Computed values

crystal	space group	theory	result
Y2Nb2Ge2C	I4/mmm	DFT (r2SCAN)	interband ε2 (3 eV) 14; interband ε2 (5 eV) 8.5
Nb7Ru intermetallic	I4/mmm	DFT (r2SCAN)	interband ε2 (3 eV) 19; interband ε2 (5 eV) 17
MgRh4Ga3 intermetallic	R-3m	DFT (r2SCAN)	interband ε2 (0.5 eV) 14; interband ε2 (0.75 eV) 16; interband ε2 (1 eV) 21; interband ε2 (1.25 eV) 22; interband ε2 (1.5 eV) 20; interband ε2 (2 eV) 18
Sc4SnAsTe2	P2/m	DFT (r2SCAN)	interband ε2 (3 eV) 11; interband ε2 (5 eV) 8.3
barium gold gallium silicide (BaAu2GaSi)	P4/nmm	DFT (r2SCAN)	interband ε2 (3 eV) 8.3; interband ε2 (5 eV) 6.2
Ti5Ta2Nb intermetallic	Fmm2	DFT (r2SCAN)	interband ε2 (0.5 eV) 90; interband ε2 (0.75 eV) 69; interband ε2 (1 eV) 48; interband ε2 (1.25 eV) 30; interband ε2 (1.5 eV) 23; interband ε2 (2 eV) 18
Ba2Au4In2Al intermetallic	I4/mmm	DFT (r2SCAN)	interband ε2 (0.5 eV) 35; interband ε2 (0.75 eV) 45; interband ε2 (1 eV) 34; interband ε2 (1.25 eV) 23; interband ε2 (1.5 eV) 17; interband ε2 (2 eV) 9.9
gold tin antimonide (Au4SnSb3)	Pm-3m	DFT (r2SCAN)	interband ε2 (3 eV) 6.5; interband ε2 (5 eV) 2.9